r²SCAN+U run on Sr18Ni13O42 (P1) finished: me* (DOS) = 12 m0, electron effective density of states (Nc) at 300 K = 9.9e+20 cm⁻³, energy offset of the next same-spin conduction band = 0.04 eV, energy separation to the opposite-spin conduction band minimum = 0.41 eV, mh* (DOS) = 13 m0, effective density of states in the valence band at 300 K = 1.1e+21 cm⁻³
r²SCAN+U run on cubic Fr2LiCeI6 (Fm-3m) finished: me* (DOS) = 16 m0, electron effective density of states (Nc) at 300 K = 1.6e+21 cm⁻³, energy offset of the next same-spin conduction band = 0.00 eV, energy separation to the opposite-spin conduction band minimum = 0.91 eV, mh* (DOS) = 19 m0, effective density of states in the valence band at 300 K = 2.1e+21 cm⁻³
r2SCAN run on hexagonal Ca6NiN5 (P63/mcm) finished: me* (DOS) = 5.6 m0, electron effective density of states (Nc) at 300 K = 3.3e+20 cm⁻³, energy offset of the next same-spin conduction band = 0.00 eV, effective mass of holes = 4.9 m0, mh* (DOS) = 4.0 m0, effective density of states in the valence band at 300 K = 2e+20 cm⁻³
r²SCAN+rVV10 run on orthorhombic Ba2SiSe4 (Pnma) finished: me* (DOS) = 0.83 m0, electron effective density of states (Nc) at 300 K = 1.9e+19 cm⁻³, splitting between the lowest and second-lowest conduction bands = 0.14 eV, effective mass of holes = 1.1 m0, mh* (DOS) = 4.0 m0, effective density of states in the valence band at 300 K = 2e+20 cm⁻³